lead titanium oxide in Pm, No. 6, Bi_Pb defect, 1 out of 6 / DFT-PBE / length of lattice vector a 3.863 Å / unit-cell parameter b 3.861 Å / unit-cell parameter c 4.670 Å / average nearest-neighbor distance at the 4-coordinate dopant site 2.290 Å / atomic volume change ΔΩ/Ω0 -0.864 %
ordered W0.5Mo0.5Te2 in P-6m2, No. 187, Sc_Mo defect, 1 out of 4 / rev-vdW-DF2 / length of lattice vector a 3.564 Å / unit-cell parameter c 14.05 Å / average nearest-neighbor distance at the 6-coordinate dopant site 2.848 Å / atomic volume change ΔΩ/Ω0 1.514 %
ordered TlGaS0.5Se1.5 in P3m1, No. 156 / PBE+D3(BJ) / length of lattice vector a 3.910 Å / unit-cell parameter c 16.33 Å / density ρ 6.275 g/cm^3 / average nearest-neighbor distance ⟨dNN⟩ 2.572 Å / mean Ga–neighbor distance (4 nearest neighbors) 2.547 Å
FeNiB2 in Amm2, Ag substituting for Ni, 1 in 6 / DFT-PBEsol / length of lattice vector a 3.003 Å / unit-cell parameter b 2.913 Å / unit-cell parameter c 7.367 Å / average nearest-neighbor distance at the 7-coordinate dopant site 2.260 Å / atomic volume change ΔΩ/Ω0 3.813 %
CdHg2Te3 (cadmium mercury telluride) in P2, No. 3 / DFT (LDA) / length of lattice vector a 6.454 Å / unit-cell parameter b 6.453 Å / unit-cell parameter c 10.17 Å
HfTiN in Cmmm / DFT-PBEsol / length of lattice vector a 6.957 Å / unit-cell parameter b 7.470 Å / unit-cell parameter c 3.120 Å
GeCu2O4 in I-42m, No. 121 / DFT-PBE / length of lattice vector a 5.292 Å / unit-cell parameter c 6.191 Å / density ρ 5.052 g/cm^3 / average nearest-neighbor distance ⟨dNN⟩ 1.853 Å / shortest interatomic contact 1.802 Å
ordered Ge0.5SiSn0.5C in I-4m2, No. 119, As_Sn defect, 1 out of 5 / DFT-PBE / length of lattice vector a 3.515 Å / unit-cell parameter c 15.10 Å / average nearest-neighbor distance at the 4-coordinate dopant site 2.020 Å / atomic volume change ΔΩ/Ω0 -1.728 %
Ti3W3Al2C4 (titanium tungsten aluminum carbide) in P-3m1, No. 164, Fe_Al defect, 25% Fe-doped / DFT-PBE / length of lattice vector a 3.023 Å / unit-cell parameter c 18.56 Å / average nearest-neighbor distance at the 12-coordinate dopant site 2.834 Å / atomic volume change ΔΩ/Ω0 -1.229 %
ordered PbS0.5Se0.5 in R-3m, No. 166 / DFT-PBEsol / length of lattice vector a 4.238 Å / unit-cell parameter c 20.76 Å
GeSi2 in C2/m, No. 12, Ga_Ge defect, 8.33% Ga-doped / DFT-PBE / length of lattice vector a 13.04 Å / unit-cell parameter b 3.944 Å / unit-cell parameter c 5.561 Å / average nearest-neighbor distance at the 4-coordinate dopant site 2.439 Å / atomic volume change ΔΩ/Ω0 0.126 %
YSc2Al3N6 (yttrium scandium aluminum nitride) in Cm, No. 8 / DFT-PBE / length of lattice vector a 16.38 Å / unit-cell parameter b 3.141 Å / unit-cell parameter c 5.389 Å
Cu2AuAsS4 in P-42m, No. 111 / DFT-PBE / length of lattice vector a 5.498 Å / unit-cell parameter c 5.354 Å / density ρ 5.410 g/cm^3 / average nearest-neighbor distance ⟨dNN⟩ 2.335 Å / mean S–neighbor distance (4 nearest neighbors) 2.362 Å
ordered ZnSe0.5Te0.5 in P2, No. 3, P_Se defect (site 1 of 2), 1 out of 6 / DFT-PBEsol / length of lattice vector a 7.123 Å / unit-cell parameter b 4.113 Å / unit-cell parameter c 9.126 Å / average nearest-neighbor distance at the 4-coordinate dopant site 2.325 Å / atomic volume change ΔΩ/Ω0 -1.287 %
BaAu5 intermetallic in P6/mmm, No. 191, Ca_Ba defect, 1 out of 6 / DFT-r2SCAN (remark: doubtful: the k-mesh, or the interpolation on it, may be too coarse) / length of lattice vector a 5.814 Å / unit-cell parameter c 4.512 Å
CoNiSi4 (cobalt nickel silicide) in P4/nmm, No. 129 / DFT-PBEsol / length of lattice vector a 3.762 Å / unit-cell parameter c 10.74 Å / density ρ 5.026 g/cm^3 / average nearest-neighbor distance ⟨dNN⟩ 2.292 Å / shortest interatomic contact 2.275 Å